Calculations on a Si atom (bonded to 2 H and 2 Cl, and to N of the surface) of intact adsorbed SiH2Cl2 on Si(100)-(2×1), with one NH2 and one H on each dimer, and every NH2 on the same side of the row (coverage 0.85 per nm²) with HSE06 ΔSCF on r2SCAN+rVV10 geometries (remark: its lab check passed, but had no case like this; at best metastable, as a reacted form is lower) yield a Si 2p3/2 core ionization energy (relative to the vacuum level of the surface with no adsorbate, calibrated using one experimental peak) of 106.09 eV and a Si 2p3/2 chemical shift referenced to the substrate's own Si 2p3/2 line of 2.74 eV.

Calculations on a surface Si atom (bonded to 3 O, and to O of the adsorbate; 1.4 Å below the adsorbate-free surface's top heavy atom) beside adsorbed atomic O on hydroxylated α-cristobalite SiO2(101) (single silanols, 4.9 OH/nm²) (coverage 0.61 per nm²) with HSE06 ΔSCF on r2SCAN+rVV10 geometries (remark: its lab check passed, but had no case like this; at best metastable, as a reacted form is lower; a bond of the surface opens) yield a Si 2p3/2 core ionization energy (relative to the vacuum level of the surface with no adsorbate, calibrated using one experimental peak) of 108.46 eV and a Si 2p3/2 chemical shift referenced to the substrate's own Si 2p3/2 line of -0.23 eV.

With PBEsol ΔSCF on r2SCAN+rVV10 geometries, we obtain for a Si atom (bonded to 2 H and 2 Cl) of intact adsorbed SiH2Cl2 on Ru(0001), with a quarter layer of O in hcp hollows (2×2) (coverage 0.99 per nm²) (remark: its lab check passed, but had no case like this; at best metastable, as a reacted form is lower) a Si 2p3/2 core-level binding energy (CLBE, Fermi-level reference, aligned to one measured peak) of 101.77 eV.

Calculations on a Si atom (in SiH; bonded to H, and to 3 Ir of the surface; one of 2 alike) of reacted Si2H6 (split into H2Si2 (on Ir) and 4 × H (on Ir)) on bare Ir(111) (coverage 0.98 per nm²) with RPBE ΔSCF on r2SCAN+rVV10 geometries (remark: its lab check passed, but had no case like this; other products may be lower) yield a Si 2p3/2 core-level binding energy (CLBE, Fermi-level reference, aligned to one measured peak) of 99.84 eV.

Calculations on a surface Si atom (bonded to 3 Co and 3 Si, and to C of the adsorbate; 0.1 Å below the adsorbate-free surface's top heavy atom) beside intact adsorbed Pt(MeCp)Me3 on pristine CoSi2(111) terminated by a complete Si–Co–Si triple layer (coverage 0.91 per nm²) with r2SCAN ΔSCF on r2SCAN+rVV10 geometries (remark: its lab check passed, but had no case like this) yield a Si 2p3/2 core-level binding energy (CLBE, Fermi-level reference, aligned to one measured peak) of 99.15 eV, a Si 2p3/2 chemical shift referenced to the substrate's own Si 2p3/2 line of -0.23 eV, an initial-state term of ΔEB(Si 2p3/2) relative to the substrate line of -0.04 eV and a final-state (screening) contribution to the Si 2p3/2 binding energy shift from the substrate line of -0.19 eV.

With RPBE ΔSCF on r2SCAN+rVV10 geometries, we obtain for a Si atom (bonded to 2 N and 2 C) of intact adsorbed SiMe2(NMe2)2 on bare Co(0001) surface (coverage 1.19 per nm²) (remark: its lab check passed, but had no case like this; the hole is probably overscreened in this small cell) a Si 2p3/2 core-level binding energy (CLBE, Fermi-level reference, aligned to one measured peak) of 101.79 eV.

With r2SCAN ΔSCF on r2SCAN+rVV10 geometries, we obtain for a Si atom (bonded to 3 H and N) of intact adsorbed SiH3(NMe2) on bare, unpassivated (110) RuAl (coverage 1.00 per nm²) (remark: its lab check passed, but had no case like this; at best metastable, as a reacted form is lower) a Si 2p3/2 core-level binding energy (CLBE, Fermi-level reference, aligned to one measured peak) of 101.23 eV.

With PBEsol ΔSCF on r2SCAN+rVV10 geometries, we obtain for a surface Si atom (bonded to 4 Ni and Si, and to Cl of the adsorbate; 0.1 Å above the adsorbate-free surface's top heavy atom) beside reacted WOCl4 (split into Cl3OW (on Ni and Si) and Cl (on Si)) on clean (010) face of orthorhombic NiSi (Pnma, shortest axis b) (coverage 0.89 per nm²) (remark: its lab check passed, but had no case like this; the thin slab distorts; the surface is metastable, as it has a lower form; other products may be lower) a Si 2p3/2 core-level binding energy (CLBE, Fermi-level reference, aligned to one measured peak) of 99.97 eV and a Si 2p3/2 chemical shift referenced to the substrate's own Si 2p3/2 line of 0.20 eV.

Calculations on a Si atom (in C3H9Si; bonded to 3 C, and to N of the surface) of the adsorbed product of the step SiMe3(NMe2) → SiMe3* + NMe2* on bare β-Si3N4(0001) (coverage 0.67 per nm²) with PBEsol ΔSCF on r2SCAN+rVV10 geometries (remark: its lab check passed, but had no case like this; the surface is metastable, as it has a lower form; the product may have lower forms) yield a Si 2p3/2 core ionization energy (relative to the vacuum level of the surface with no adsorbate, calibrated using one experimental peak) of 106.62 eV and a Si 2p3/2 chemical shift referenced to the substrate's own Si 2p3/2 line of -0.10 eV.

With RPBE ΔSCF on r2SCAN+rVV10 geometries, we obtain for a Si atom (in SiH2; bonded to 2 H, and to 2 O of the surface) of reacted SiH2I2 (split into SiH2 (on O) and 2 × I (on Mo)) on half-monolayer (2×1) phase of O in triply coordinated sites on Mo(110) (coverage 0.89 per nm²) (remark: its lab check passed, but had no case like this; other products may be lower) a Si 2p3/2 core-level binding energy (CLBE, Fermi-level reference, aligned to one measured peak) of 101.79 eV.

Calculations on a Si atom (bonded to 4 F, and to Si of the surface) of intact adsorbed SiF4 on bare C54-phase TiSi2(001) (coverage 0.64 per nm²) with RPBE ΔSCF on r2SCAN+rVV10 geometries (remark: its lab check passed, but had no case like this; the thin slab distorts; the surface is metastable, as it has a lower form; a bond of the surface opens) yield a Si 2p3/2 core-level binding energy (CLBE, Fermi-level reference, aligned to one measured peak) of 102.69 eV and a Si 2p3/2 chemical shift referenced to the substrate's own Si 2p3/2 line of 3.61 eV.

Calculations on a Si atom (bonded to 2 H, and to O of the surface) of intact adsorbed SiH2 on hydroxylated α-Al2O3(0001) surface with 15.3 bridging OH groups per nm² (coverage 0.73 per nm²) with PBEsol ΔSCF on r2SCAN+rVV10 geometries (remark: its lab check passed, but had no case like this) yield a Si 2p3/2 core ionization energy (relative to the vacuum level of the surface with no adsorbate, calibrated using one experimental peak) of 104.22 eV.

Calculations on a Si atom (in C3H7Cl2Si; bonded to C and 2 Cl, and to O of the surface) of reacted Si(nPr)Cl3 (split into C3H7Cl2Si (on Hf and O) and Cl (on Hf)) on hydroxyl-covered monoclinic HfO2(-111) with OH densities of 2.3 nm⁻² (terminal) and 2.3 nm⁻² (bridging) (coverage 0.76 per nm²) with HSE06 ΔSCF on r2SCAN+rVV10 geometries (remark: its lab check passed, but had no case like this; other products may be lower) yield a Si 2p3/2 core ionization energy (relative to the vacuum level of the surface with no adsorbate, calibrated using one experimental peak) of 107.43 eV.

Calculations on a Si atom (bonded to 3 Rh of the surface) of the adsorbed product of the step SiH3* → SiH2* + H* (earlier: SiH4 dissociates at its bond to H) on bare Rh(111) surface (coverage 1.01 per nm²) with RPBE ΔSCF on r2SCAN+rVV10 geometries (remark: its lab check passed, but had no case like this; two H had left the Si atom beforehand, which the equation doesn't show; the product may have lower forms) yield a Si 2p3/2 core-level binding energy (CLBE, Fermi-level reference, aligned to one measured peak) of 98.70 eV.

Calculations on a Si atom (bonded to 2 C and 2 Cl) of gaseous dichlorodimethylsilane (SiMe2Cl2) (isolated molecule) with RPBE ΔSCF on r2SCAN+rVV10 geometries yield a Si 2p3/2 XPS binding energy on the vacuum scale with single-line experimental calibration of 107.90 eV and a Si 2p3/2 XPS peak shift in binding energy, referenced to Si with 4 bonded H neighbours in SiH4 vapour of 0.80 eV.

Calculations on a Si atom (in SiH3; bonded to 3 H, and to O of the surface) of reacted SiH4 (split into SiH3 (on O) and H (on Ga)) on bare, unpassivated amorphous InGaZnO4 (coverage 0.86 per nm²) with r2SCAN ΔSCF on r2SCAN+rVV10 geometries (remark: its lab check passed, but had no case like this; one small patch, and a learned potential made the glass; other products may be lower) yield a Si 2p3/2 core ionization energy (relative to the vacuum level of the surface with no adsorbate, calibrated using one experimental peak) of 106.32 eV.

Calculations on a Si atom (in Cl5Si2; bonded to 3 Cl and Si) of reacted Si2Cl6 (split into Cl5Si2 (on Ni) and Cl (on Al and Ni)) on bare, unpassivated (110) NiAl (coverage 1.08 per nm²) with RPBE ΔSCF on r2SCAN+rVV10 geometries (remark: its lab check passed, but had no case like this; other products may be lower) yield a Si 2p3/2 core-level binding energy (CLBE, Fermi-level reference, aligned to one measured peak) of 102.09 eV.